compound	case	method	remark	result
(110)-cut slab of B1-MgO (Fm-3m) with 10 cationic layers and vacuum on both sides	lattice relaxed parallel to the surface, original as-cut areas, both faces bare	r²SCAN+rVV10	not checked against measurements	effective coordination number in cation layer 1 (counted from the surface, mean of both faces) 4.0; effective coordination number in cation layer 2 (counted from the surface, mean of both faces) 5.8; effective coordination number in cation layer 3 (counted from the surface, mean of both faces) 5.9; effective coordination number in cation layer 4 (counted from the surface, mean of both faces) 5.9; effective coordination number in cation layer 5 (counted from the surface, mean of both faces) 5.9
isolated slab with 6 metal-atom layers built from bulk antipolar Pbca HfO<sub>2</sub> in the (100) orientation	Miller indices referred to a 10.0 × 5.2 × 5.0 Å cell, under +3% biaxial strain, clean surfaces	r²SCAN+rVV10	not checked against measurements; it may have no barrier to the lower form; only metastable	effective coordination number in cation layer 1 (counted from the surface, mean of both faces) 5.2; effective coordination number in cation layer 2 (counted from the surface, mean of both faces) 6.8; effective coordination number in cation layer 3 (counted from the surface, mean of both faces) 6.8
free-standing (011) slab of polar orthorhombic (Pca21) Hf<sub>0.5</sub>Zr<sub>0.5</sub>O<sub>2</sub> with 8 cation layers	polar c axis, alternating Hf and Zr planes, 1×2 supercell, 3 F⁻ adsorbed on the positive surface and 3 O replaced by F on the negative surface per 75 Å² cell	r²SCAN+rVV10	not checked against measurements	effective coordination number in cation layer 1 (counted from the polarization's positive face) 5.5; effective coordination number in cation layer 2 (counted from the polarization's positive face) 6.7; effective coordination number in cation layer 3 (counted from the polarization's positive face) 6.8; effective coordination number in cation layer 4 (counted from the polarization's positive face) 7.0; effective coordination number in cation layer 5 (counted from the polarization's positive face) 6.9; effective coordination number in cation layer 6 (counted from the polarization's positive face) 6.6
free-standing (100) film of 6 cation layers cut from body-centred tetragonal (P42/mnm) GaN	indices in the a, b, c = 5.5, 5.5, 3.2 Å setting, adsorbate-free	r²SCAN+rVV10	not checked against measurements	effective coordination number in cation layer 1 (counted from the surface, mean of both faces) 3.4; effective coordination number in cation layer 2 (counted from the surface, mean of both faces) 3.9; effective coordination number in cation layer 3 (counted from the surface, mean of both faces) 4.0
a free-standing (101) film of 8 cation layers cut from polar orthorhombic (Pca21) ZrO2	polar axis c, with 2 H2O taken up on each face and 1 × (H⁺ taken off on the positive face and H⁺ added on the negative face) per 37 Å² cell	r²SCAN+rVV10	not checked against measurements	effective coordination number in cation layer 1 (counted from the polarization's positive face) 5.3; effective coordination number in cation layer 2 (counted from the polarization's positive face) 6.6; effective coordination number in cation layer 3 (counted from the polarization's positive face) 6.8; effective coordination number in cation layer 4 (counted from the polarization's positive face) 6.7; effective coordination number in cation layer 5 (counted from the polarization's positive face) 6.8; effective coordination number in cation layer 6 (counted from the polarization's positive face) 6.7
self-supporting (001)-cut sheet of tetragonal anatase (I41/amd) TiO<sub>2</sub> made up of 6 layers of cations	2×2 cell of area 57 Å², 2 O added to each side in a peroxo configuration	r²SCAN+rVV10	not checked against measurements	effective coordination number in cation layer 1 (counted from the surface, mean of both faces) 5.0; effective coordination number in cation layer 2 (counted from the surface, mean of both faces) 6.0; effective coordination number in cation layer 3 (counted from the surface, mean of both faces) 6.0
free-standing α-PbO<sub>2</sub>-type (Pbcn) SnO<sub>2</sub>(110) slab with 6 cation layers	indices in the a, b, c = 4.7, 5.7, 5.2 Å setting, adsorbate-free	r²SCAN+rVV10	not checked against measurements	effective coordination number in cation layer 1 (counted from the surface, mean of both faces) 5.4; effective coordination number in cation layer 2 (counted from the surface, mean of both faces) 5.9; effective coordination number in cation layer 3 (counted from the surface, mean of both faces) 6.0
a free-standing (11-20) film of 2 cation layers cut from α (corundum, R-3c) Ga2O3	indexed on a 5.0 × 5.0 × 13.4 Å cell, bare	r²SCAN+rVV10	not checked against measurements; it may have no barrier to the lower form; only metastable	effective coordination number in cation layer 1 (counted from the surface, mean of both faces) 4.5
freestanding rutile-type GeO<sub>2</sub> (P42/mnm) nanosheet with (101) faces and a thickness of 6 cation layers	(2×1) surface cell of 46 Å², 2 HCl adsorbed per side	r²SCAN+rVV10	not checked against measurements	effective coordination number in cation layer 1 (counted from the surface, mean of both faces) 5.3; effective coordination number in cation layer 2 (counted from the surface, mean of both faces) 6.0; effective coordination number in cation layer 3 (counted from the surface, mean of both faces) 6.0
unsupported monoclinic θ-Al<sub>2</sub>O<sub>3</sub>(100) film (C2/m, 6 cation layers)	indexed using lattice constants 11.8 × 2.9 × 5.6 Å, uncoated, variable-cell relaxation in plane, as-cut area basis	r²SCAN+rVV10	not checked against measurements	effective coordination number in cation layer 1 (counted from the surface, mean of both faces) 4.5; effective coordination number in cation layer 2 (counted from the surface, mean of both faces) 4.9; effective coordination number in cation layer 3 (counted from the surface, mean of both faces) 4.9
free-standing wurtzite (P6_3mc) AlN(10-10) slab with 6 cation layers	(2×1) surface cell of 31 Å², 2 HCl adsorbed per side	r²SCAN+rVV10	not checked against measurements	effective coordination number in cation layer 1 (counted from the surface, mean of both faces) 3.9; effective coordination number in cation layer 2 (counted from the surface, mean of both faces) 4.0; effective coordination number in cation layer 3 (counted from the surface, mean of both faces) 4.0